Calculated properties

Formula; Symmetry; Case; Functional; Result
tetragonal WSi2; -; -; DFT-PBE; "electronic density of states at the Fermi level N(EF) 0.074 states/eV per atom; ΔE (vs. P6422 phase) -68.43 meV per atom"
PbSiGe2; P3m1, no. 156; +0.75% (0001) biaxial strain; DFT (LDA); electronic density of states at the Fermi level N(EF) 0.248 states/eV per atom
ZrTiSe4; -; sheet; DFT-PBE; electronic density of states at the Fermi level N(EF) 0.123 states/eV per atom
B1 ZrN; -; -; DFT-PBE; "electronic density of states at the Fermi level N(EF) 0.340 states/eV per atom; mean Fermi velocity ⟨vF⟩ 10.12 10⁵ m/s"
CaCu5; P6/mmm, no. 191; -; DFT-r2SCAN; electronic density of states at the Fermi level N(EF) 0.392 states/eV per atom
Ti3Ni3SiGe2; P-62m, no. 189; -; DFT-r2SCAN; electronic density of states at the Fermi level N(EF) 0.632 states/eV per atom
RuNiGe2; P21, no. 4; -; DFT-r2SCAN; electronic density of states at the Fermi level N(EF) 0.126 states/eV per atom
1T-NbTe2; P-3m1; -; DFT (LDA); "electronic density of states at the Fermi level N(EF) 0.658 states/eV per atom; mean Fermi velocity ⟨vF⟩ 4.698 10⁵ m/s"